Simulation summary

Task: estimate the DFT-PBEsol result for δ′-NbN (P63/mmc) (-3% biaxial strain in the (10-10) plane, other dimensions held).
Answer: electronic DOS in a window of about ±0.2 eV centered on the Fermi energy 0.193 states/eV per atom, mean Fermi velocity ⟨v_F⟩ 5.350 10⁵ m/s, strain energy per atom 53.19 meV per atom and mean in-plane stress (negative in compression) -28.69 GPa